bare Cu(111) versus methylated amorphous SiO2 (a model of SiOCH), with 2.8 Si-CH3 and 1.4 OH per nm², initial uptake of bis(cyclopentadienyl)ruthenium after the inhibitor bis(dimethylamino)dimethylsilane (100 Pa; a full layer wherever it stays), precursor at 10 Pa
functional: transition-state theory on optB88-vdW//r2SCAN+rVV10 (no better than guessing on published processes)
remark: r2SCAN+rVV10 missed its lab check on sticking probabilities; first steps on ideal surfaces, not a film's selectivity; one patch of a glass that a learned potential made; the slab may have a lower form; this approach missed its lab check on selectivity; uptake on Cu(111) may be too high
log10(R_Cu(111)/R_SiOCH) for uptake at 150 °C: 18.2
log10(R_Cu(111)/R_SiOCH) for uptake at 250 °C: 13.9
log10(R_Cu(111)/R_SiOCH) for uptake at 350 °C: 11.1